Computed values

## Cu4Sn [No. 166]
r²SCAN results
remark: without LO-TO splitting
highest zone-center phonon: 236 cm-1

## In4SnSe8 [R3m], +3% uniaxial strain along [1-100]
HSE06 results
calculated band gap: 0.34 eV

## Cs2KHfOF5 [No. 107]
PBEsol results
electron effective mass: 0.47 m_e

## MnRu3Ga4 [No. 123], at the lattice parameters of MnFe3Ga4
PBEsol results
bulk modulus: 328 GPa